DFT results

Within PET-OMAD-S+D3(BJ) (machine-learned potential), WMo$_2$S$_2$Te$_4$ (space group P3m1) is found to have a volume of 21.2 Å³ per atom.